AlN(0001) partially F-terminated, 3 F to every 4 top-layer Al, recoil ejection of F from the surface, outermost F atom with 1 F-Al bond to the surface, 8.022 eV recoil along the outward surface normal, 1.00 nm² cell, 0 K, single trajectory by r2SCAN molecular dynamics (remark: the fragment may still share charge with the slab where its flight was stopped) => restoring force on the fluorine atom at t = 6.18 fs 3.80 eV/Å, restoring force on the fluorine atom at t = 13.32 fs 3.01 eV/Å, restoring force on the fluorine atom at t = 20.29 fs 2.26 eV/Å, restoring force on the fluorine atom at t = 30.09 fs 1.46 eV/Å, restoring force on the fluorine atom at t = 41.41 fs 0.71 eV/Å
wurtzite-structure ZnS with 25% of its cation sites occupied by Cd, zero stress, single Zn36Cd12S48 SQS, homogeneous polarization switching via the nonpolar h-BN-like phase by r2SCAN+rVV10 (remark: not checked against measurements) => ferroelectric switching barrier 303.6 meV per formula unit, energy difference between the reversed and initial states at fixed dopant positions 0.3 meV per formula unit, Ps along c (ΔP/2) 61.1 μC cm⁻²
the reaction AlHCl2* → AlHCl* + Cl* on Al-terminated Ni2Al3(10-11) by rev-vdW-DF2 (remark: this method missed its lab check) => ETS − EIS, with the adsorbed reactant as initial state 0.43 eV, transition-state energy relative to the gas-phase reactant -1.96 eV
one Cl atom on free-standing monolayer h-BN with a Stone-Wales defect, the relaxed defect's two sides differ, and one is called the upper, where it lands from below by r2SCAN+rVV10 (remark: bonds of the sheet break open; new bonds form within the sheet; the atom heals the defect) => perpendicular height above the median plane of the sheet -2.57 Å, Bader charge on Cl -0.31 e, m_Cl within the PAW augmentation sphere 0.50 μ_B, minimum guest-to-sheet chlorine–nitrogen distance r_min 2.55 Å, maximum atomic displacement in the sheet 1.05 Å, net spin moment 1 μ_B
(101)-oriented alpha-cristobalite SiO2 with a silanol number of 4.9 OH/nm2 (all single silanols), reaction O-H* + Pd(acac)2 → O-Pd(acac)* + Hacac (first ligand exchange), simulation box cross-sectional area: 1.63 nm2 by HSE06-D3(BJ)//r2SCAN+rVV10 with a ωB97M-V cluster correction (remark: r2SCAN+rVV10 missed its lab check on barriers) => energy barrier relative to the adsorbed reactants 1.07 eV, ETS relative to the separated reactants -0.55 eV, ΔE‡_rev (adsorbed products → TS) 0.35 eV
amorphous oxide of In and Zn in the atomic ratio 1:5, H atom (of a hydroxyl; nearest O at 0.994 and 3.08 Å; its O has Zn at 1.91 Å (which has 4 O), Zn at 1.94 Å (4 O), Zn at 2.13 Å (5 O)) at interstitial H (charge -1; as a hydroxyl; nearest metals Zn at 2.0 Å, Zn at 2.3 Å, Zn at 2.5 Å, Zn at 2.5 Å and Zn at 2.8 Å) by LAK on r2SCAN geometries (remark: such values missed their lab check, which had only other elements; a learned potential made the glass; it may ionize in a larger cell; metals trap two of the electrons, and in HSE06 such forms are almost never as stable as charge +1) => nuclear quadrupole coupling constant C_Q of ²H 0.210 MHz, electric field gradient asymmetry parameter 0.07
cubic yttrium sesquioxide (Ia-3, No. 206), Hf_Y-Hf_Y complex, charge -1, spin 1/2, on the Y site with 6 O at a mean 2.28 Å and the Y site with 6 O at a mean 2.28 Å, about C1 symmetry, nucleus: Y with 6 O at 2.22 to 2.40 Å, 3.8 Å from the atom with the most spin by DFT-HSE06 (remark: hardly checked against measurements for such a metal; the orbital term is left out, and may be large; the isotropic part lacks core polarization) => A_iso(⁸⁹Y) -26.8 MHz, anisotropic ⁸⁹Y hyperfine parameter b (A∥ = a + 2b) -3.05 MHz
amorphous oxide of Ga and Zn in the atomic ratio 2:1, O atom (bonded to 2 Ga and 1 Zn; 3.00 Å from the defect) at an O vacancy holding one H (charge +1; as H on metal; the missing O was bonded to 2 Ga and 2 Zn; nearest metals Ga at 1.7 Å, Ga at 2.2 Å, Zn at 2.5 Å, Zn at 2.5 Å and Zn at 2.9 Å) by DFT-r2SCAN (remark: such values missed their lab check; a learned potential made the glass) => ¹⁷O quadrupole coupling constant (C_Q) 4.09 MHz, electric field gradient asymmetry parameter 0.60
Si(100)-(2×1), with one H on each dimer atom, intact adsorbed OH, coverage 0.85 per nm² by r2SCAN on r2SCAN+rVV10 geometries (remark: a bond of the surface opens) => ΔVL on adsorption with respect to the adsorbate-free substrate -0.18 eV
balanced reaction 5 Mo(C6H6)2 + 3 SiH3N(CH3)2 → Mo5Si3 + 10 C6H6 + 3 CH3NCH2 + 6 H2 (solid Mo5Si3, all other species gaseous) by ωB97M(2) with measured sublimation enthalpies and rev-vdW-DF2's formation energy of the solid (remark: the same calculation in ωB97M-V missed its lab check) => reaction enthalpy at 298 K -5.77 eV
amorphous In-Ga-Zn oxide (In:Ga:Zn = 10:1:1), O atom (bonded to 2 In and 1 Zn; 2.82 Å from the defect) at an O vacancy with one H 3.3 Å away (charge -1; as H on metal; the missing O was bonded to 2 Ga and 1 Zn; the metals nearest to the vacant site are Ga at 1.6 Å, In at 2.0 Å, Ga at 2.2 Å, Zn at 3.3 Å and In at 3.7 Å) by DFT-r2SCAN (remark: such values missed their lab check; a learned potential made the glass; it may ionize in a larger cell; metals trap two of the electrons, and in HSE06 such forms are almost never as stable as charge +1; includes a lasting rearrangement of the glass) => ¹⁷O quadrupole coupling constant (C_Q) -3.37 MHz, electric field gradient asymmetry parameter 0.68
near-interface V_O, amorphous Al2O3 on 1L WSe2, 2.1 Å into the amorphous Al2O3 from interface 1, total charge +1, reaction: H in the O vacancy → the vacancy + H on a nearby anion by r2SCAN+rVV10 (remark: one path at one site in one model; may include a change elsewhere in the stack; an end point may not be fully relaxed; the end is hardly a minimum; not checked against measurements) => reverse activation energy 0.00 eV
hydroxylated α-Al2O3(0001), with 15.3 bridging OH per nm², band of the antisymmetric Al-C stretch of CH3 bonded to Al (the lower in wavenumber of 2 such; 2 modes per cell) at the reacting site after the step O-SiMe3* + Al2Me6 → O-Al2Me5* + SiMe4 (earlier: SiMe3(NMe2) binds at O-H and loses NMe2 as HNMe2), 1.4 nm² cell by rev-vdW-DF2 (remark: the product may have lower forms) => average length of the bonds undergoing the stretching vibration 2.012 Å
OH-terminated m-HfO2(-111) (terminal OH: 2.3 nm⁻², bridging OH: 2.3 nm⁻²), C atom (in C9H16HfN2; bonded to H, 2 C and Hf; one of 5 alike) of the adsorbed product of the step O-Hf(C5H5)(NMe2)2* + O → O-Hf(C5H5)(NMe2)(NMeCH2)* + OH (earlier: HfCp(NMe2)3 binds at O-H and loses NMe2 as HNMe2), areal coverage of 0.76 per square nanometer by PBEsol ΔSCF on r2SCAN+rVV10 geometries (remark: its lab check passed, but had no case like this; the product may have lower forms) => C 1s binding energy (referenced to the vacuum level of the adsorbate-free surface, calibrated to one measured line) 289.64 eV
HCOOH* → COOH* + H* on Ru(0001) precovered with 5.9 Cl/nm², slab area 1.02 × 10⁻¹⁴ cm² per cell by optB88-vdW//rev-vdW-DF2 (remark: not checked against measurements) => energy change of the surface reaction, each species adsorbed on its own -0.15 eV
amorphous oxide of In and Zn in the atomic ratio 2:1, O atom (bonded to 4 In; 2.94 Å from the defect) at an O vacancy (charge 0; the missing O was bonded to 4 In; nearest metals In at 2.0 Å, In at 2.0 Å, In at 2.5 Å, In at 2.6 Å and In at 3.3 Å) by HSE06 on r2SCAN geometries (remark: such values missed their lab check; a learned potential made the glass; it may ionize in a larger cell; includes a lasting rearrangement of the glass) => ¹⁷O quadrupole coupling constant (C_Q) 2.30 MHz
entrance-channel complex of the gas-phase BBr3 + CH3CH(CH3)OH → BBr2OCH(CH3)2 + HBr protolysis, total electron spin 0 by r2SCAN-D4//ωB97X-D3(BJ) (remark: not checked against measurements) => enthalpy relative to the separated reactants at 298 K -61.4 kJ/mol
individual cobalt adatom on a two-monolayer pseudomorphic copper film on Ir(111) by transition-state theory on r2SCAN+rVV10 (remark: not checked against measurements; the added element's arrangement is assumed; the prefactor is assumed, and may be tenfold off) => exchange rate per path with a surface atom at 25 °C 1.9e+07 s⁻¹, exchange rate per path with a surface atom at 100 °C 2.3e+08 s⁻¹, exchange rate per path with a surface atom at 250 °C 3.9e+09 s⁻¹, exchange rate per path with a surface atom at 400 °C 1.9e+10 s⁻¹
reaction TiF4* + H* → TiF3* + HF* on Al-terminated γ-TiAl(110) precovered with 8.8 H per nm², slab area 1.37 × 10⁻¹⁴ cm² per cell by r2SCAN+rVV10//rev-vdW-DF2 (remark: the same calculation in rev-vdW-DF2 missed its lab check on clean surfaces' barriers; the energy of spin polarization is rev-vdW-DF2's; a lower path, on which other bonds change too, may exist; only an estimate, as no saddle converged; the slab's lower magnetic state isn't used) => activation energy relative to the separately adsorbed reactants 2.48 eV, ETS(covered) − ETS(clean), both relative to the gas phase 0.12 eV
bare GaAs(110), N atom (bonded to 2 C and Si; one of 2 alike) of intact adsorbed SiH(NMe2)3, coverage 0.74 per nm² by HSE06 ΔSCF on r2SCAN+rVV10 geometries (remark: its lab check passed, but had no case like this) => N 1s binding energy (referenced to the vacuum level of the adsorbate-free surface, calibrated to one measured line) 404.00 eV
dissociation of adsorbed Si2Cl6 into 2 SiCl3* on the Si-terminated (111) surface of C54-TiSi2 precovered with 1.7 C6H6 nm⁻², slab area 1.82 × 10⁻¹⁴ cm² per cell by RPBE//rev-vdW-DF2 (remark: only an estimate, as no saddle converged; the clean surface's cell may differ in width; the clean surface's value is doubtful) => ETS(covered) − ETS(clean), both relative to the gas phase -0.19 eV
hafnium(IV) silicate (I4_1/amd, No. 141), Pd_Si by DD-RSH-CAM => nearest-neighbour distance dNN of Pd (neighbour: O), charge -4 1.97 Å, off-centre displacement of the Pd atom at charge -4 0.85 Å
clean rutile TiO2(110), F atom (bonded to 2 Ti of the surface) of reacted MoF6 (split into F4MoO (with O from the slab, on O and Ti) and 2 × F (on Ti)), areal coverage of 0.87 per square nanometer by HSE06 ΔSCF on r2SCAN+rVV10 geometries (remark: its lab check passed, but had no case like this; other products may be lower) => F 1s binding energy (referenced to the vacuum level of the adsorbate-free surface, calibrated to one measured line) 690.58 eV
rupture of the Si–N linkage of Si(CH3)(NH2)2-NHSiH3 (a molecular model of SiCN) on attack by HF together with HCl in water, associative mechanism, 3 additional explicit waters, preformed etchant complex at 1 mol/L by ωB97M-V/C-PCM//B3LYP-D4 (remark: this method missed its lab check; no saddle was found, so a constrained structure stands in for it) => Gibbs free energy of the fourth transition state (Si-N bond cleavage) relative to the separated reactants at 25 °C -74.0 kJ/mol
Mo3Si (Pm-3n), interstitial C, under 1 bar each of CH4 and H2, if no compound forms by RPBE on rescaled r2SCAN geometries (remark: not checked against measurements) => log10 of the equilibrium concentration of dissolved C in atoms per host atom at 100 °C -53.7, log10 of the equilibrium concentration of dissolved C in atoms per host atom at 400 °C -27.1, log10 of the equilibrium concentration of dissolved C in atoms per host atom at 800 °C -14.6
loss of the hfac ligand from gas-phase Mg(OH)(hfac) to give Mg(OH), hfac: hexafluoroacetylacetonato by B2GP-PLYP-D3(BJ)//ωB97X-D3(BJ) (remark: not checked against measurements) => bond dissociation energy at 0 K 5.53 eV
wurtzite gallium mononitride (P6_3mc, No. 186), Co_Ga, charge state +2, free-carrier scattering neglected, defect concentration 1 × 10²⁰ cm⁻³, directionally averaged by r2SCAN + T-matrix and Boltzmann transport (remark: this method missed its lab check on dopants that give free carriers; the defect's scattering is probably a little low; the change in the bonds probably reaches beyond the atoms calculated) => loss of lattice thermal conductivity (LTC) at 300 K 33 %, defect-induced thermal resistivity at 300 K 2.1 m K/kW
divanadium nitride (P-31m, No. 162), Mn diffusion via vacancies, on the V sublattice, in a pair with one V vacancy by RPBE on r2SCAN geometries (remark: not checked against measurements; activation energies built on it missed their lab check) => activation energy for migration within the (001) plane 2.28 eV, Em (3D), upper bound 2.56 eV, E_saddle,max (solute hops) − E_min (solute–vacancy pair) 1.82 eV
H at the Σ5 symmetric tilt grain boundary on the (310) plane with [001] tilt axis in fcc Au, one segregated atom for every 0.54 nm² of boundary by RPBE (remark: the same calculation in r2SCAN missed its lab check) => E_seg at the most stable segregation site, relative to an interstitial site in bulk Au (negative if bound) -0.35 eV
pristine Al(110) after an uptake of 2.2 Br atoms nm⁻², recoil ejection of AlBr from the surface, 0.90 nm² cell, 0 K, one simulation of a 2.786 eV kick along the outward normal to the whole AlBr unit, which is anchored by 7 Al-Al bonds and whose Al sits 2.31 Å below the top atom by r2SCAN molecular dynamics => net spin moment inside the atomic spheres of the AlBr at 23.44 fs 0.00 μ_B, net spin moment inside the atomic spheres of the AlBr at 50.71 fs 0.00 μ_B, net spin moment inside the atomic spheres of the AlBr at 81.88 fs 0.00 μ_B, net spin moment inside the atomic spheres of the AlBr at 120.84 fs 0.00 μ_B, net spin moment inside the atomic spheres of the AlBr at 167.59 fs 0.00 μ_B, net spin moment inside the atomic spheres of the AlBr at 233.82 fs 0.00 μ_B
In-Ga-Zn oxide (amorphous, 3:2:1 metal atomic ratio), O atom (of a hydroxyl; neighbours Zn at 2.03 Å (which has 3 O), In at 2.23 Å (6 O); H at 0.985 Å; 0.98 Å from the defect) at interstitial H (charge +1; as a hydroxyl; nearest metals Zn at 2.4 Å, In at 2.6 Å, Zn at 2.8 Å, Ga at 3.2 Å and Ga at 3.4 Å) by LAK ΔSCF on r2SCAN geometries (remark: a learned potential made the glass; without the cell's charged background, about 0.2 eV higher per unit of positive charge) => XPS chemical shift ΔEb of the O 1s level relative to its mean in the defect-free film 1.05 eV
S at the Σ3 (112)[1-10] symmetric tilt grain boundary of bcc W, most compressed W substitutional site, solute coverage 1/0.74 nm⁻² by DFT-r2SCAN (remark: this method missed its lab check) => E_seg vs. substitutional solute in bulk W (E_seg < 0: segregation favored) -0.16 eV